DFT results

compound	symmetry	system	functional	energy difference ΔE with respect to the unstrained lattice [meV atom⁻¹]	uniaxial stress (tension positive) [GPa]
Y3Pd4	R-3	+4.5% uniaxial strain along [0001], other dimensions held	PET-MAD-S 1.6 (machine-learned potential)	15.70	5.128